Computed values

Q: What does dielectric-dependent PBE0 give for the interface between a-Lu0.7Hf0.3O1.2N0.3 and GaN (remark: a learned potential made the glass)?
A: The computed insulator bandgap E_g is 4.432 eV.

Task: estimate the dielectric-dependent PBE0 result for the interface between a-Al0.9B0.1O0.6N0.6 and GaN (remark: a learned potential made the glass).
Answer: computed insulator bandgap E_g 4.980 eV

Task: estimate the dielectric-dependent PBE0 result for the interface between a-Ge0.9Ga0.1O1.95 and 4H-SiC (remark: a learned potential made the glass).
Answer: computed insulator bandgap E_g 6.627 eV

Q: What does dielectric-dependent PBE0 give for the interface between a-Ga2Si2O7 and Si (remark: a learned potential made the glass; this method failed its lab check)?
A: The computed insulator bandgap E_g is 6.837 eV.

Q: What does dielectric-dependent PBE0 give for the interface between a-Zr0.9Ti0.1O1.22N0.52 and GaN (remark: a learned potential made the glass)?
A: The computed insulator bandgap E_g is 3.832 eV.

Q: What does dielectric-dependent PBE0 give for the interface between a-Be0.9Ba0.1O and 4H-SiC (remark: a learned potential made the glass)?
A: The computed insulator bandgap E_g is 7.431 eV.

Task: estimate the dielectric-dependent PBE0 result for the interface between a-SiO1.45N0.36 and Ga2AsP (remark: a learned potential made the glass; this method failed its lab check).
Answer: computed insulator bandgap E_g 7.400 eV

Task: estimate the dielectric-dependent PBE0 result for the interface between a-Al0.7Ti0.3O1.65 and 4H-SiC (remark: a learned potential made the glass).
Answer: computed insulator bandgap E_g 6.059 eV